First-principles data

Formula  Symmetry  System  Theory  Result
ordered In$_{0.75}$Al$_{0.25}$N  Cm  -  r2SCAN  hole polaron coupling constant α 0.87; electron Fröhlich coupling constant 0.28
CdC5ONH5Cl2  C2/c  -  r²SCAN and r²SCAN+rVV10  highest longitudinal-optic (LO) polar mode frequency 3490 cm-1
GaS$_2$  P$\bar{1}$  evaluated at temperature T = 600 K  r²SCAN+rVV10  κ$_{lat}$ 2.9 W/m-K; lattice thermal conductivity without isotope scattering 3.0 W/m-K; lattice thermal conductivity at a crystallite size of 100 nm 2.4 W/m-K; lattice contribution to the thermal diffusivity 1.6 mm²/s; isochoric volumetric heat capacity 1.81 MJ/(m³ K); heat-capacity-weighted anharmonic phonon linewidth as a percentage of frequency 4.9
IrSe2F  R3m  at 600 K  r²SCAN+rVV10  cutoff frequency for 50% of the phonon heat transport 47 cm-1; cutoff frequency for 90% of the phonon heat transport 132 cm-1